Calculated properties

wurtzite GaN with Lu on 16.7% of the cation sites, (0001) film at +2% biaxial strain, one quasi-random Ga40Lu8N48 cell by LDA (remark: not checked against measurements) -> a-axis length 3.302 Å, unit-cell parameter c 5.107 Å
zinc-blende-type GaN alloyed with Zn and Ta at cation fractions of 33.3% and 16.7%, respectively, zero stress, one Ga24Zn16Ta8N48 special quasirandom structure (SQS) by r²SCAN (remark: not checked against measurements) -> a-axis length 4.591 Å
NiAs-type IrSn (P6_3/mmc, hexagonal) by RPBE -> unit cell dimension a 4.060 Å, c-axis length 5.685 Å; vs lab value: a = 3.98 Å (B8_1)
oxygen-deficient wurtzite Zn0.67Mg0.33O (6.25% of O sites vacant, no charge compensation), zero stress, one Zn32Mg16O45 special quasirandom structure (SQS) by LDA (remark: not checked against measurements) -> a-axis length 3.174 Å, unit-cell parameter c 5.047 Å
TiO2 in the rutile structure with Ti partially replaced by Al and Ta (1 and 1, respectively, in 8 formula units), lowest-energy arrangement considered, (101) film with in-plane lattice parameters fixed to those of SnO2, SG P1, axes as in ideal rutile by PBEsol (remark: not checked against measurements; for one orientation of the dopants) -> unit-cell dimension a 4.767 Å, b 4.769 Å, c-axis length 2.925 Å, volume per f.u. 33.18 Å3, largest cell-angle deviation Δθ_max from 90° 3.7 degrees
layered hexagonal Al0.67Sc0.33N doped with 16.7 cat% B, held flat, -3% biaxial strain relative to the wurtzite phase's (0001) plane, one Al24Sc16B8N48 SQS cell by r²SCAN (remark: not checked against measurements) -> a-axis length 3.124 Å, unit-cell parameter c 5.065 Å
HfO2:(Sc,Ta) in the polar Pca2₁ phase, on 3.12% and 3.12% of cation sites respectively, zero stress, one Hf30ScTaO64 special quasirandom structure (SQS) by PBEsol (remark: not checked against measurements) -> a-axis length 5.224 Å, lattice parameter b 5.012 Å, unit-cell parameter c 5.037 Å
B/La co-substituted wurtzite AlN with cation-site fractions of 12.5% B and 12.5% La, zero stress, one Al36B6La6N48 special quasirandom structure (SQS) by r²SCAN (remark: not checked against measurements) -> a-axis length 3.212 Å, unit-cell parameter c 5.049 Å
cubic rocksalt (B1) AlN with calcium and hafnium substituting 12.5% and 12.5% of the cations, respectively, zero stress, one Al36Ca6Hf6N48 special quasirandom structure (SQS) by PBEsol (remark: not checked against measurements) -> a-axis length 4.240 Å
ZrPd2 (I4/mmm, tetragonal) by r²SCAN (remark: the lattice has imaginary phonons at 295 K in one or more functionals) -> unit cell dimension a 3.444 Å, c-axis length 8.686 Å; vs lab value: a = 3.41 Å (MoSi2 type)
zinc blende Al0.67Sc0.33N with Gd on 12.5% of the cation sites, stress-free, one quasi-random Al26Sc16Gd6N48 cell by r²SCAN (remark: not checked against measurements) -> a-axis length 4.653 Å
aluminum- and molybdenum-doped TiO2 anatase (2 Al and 1 Mo in place of titanium in 8 formula units), configuration: lowest energy found, stress: zero, space group: Cm, axes: ideal anatase with a ≤ b by r2SCAN+rVV10 (remark: not checked against measurements) -> unit-cell dimension a 3.738 Å, b 3.751 Å, c-axis length 9.442 Å, volume per f.u. 33.09 Å3, largest cell-angle deviation Δθ_max from 90° 0.1 degrees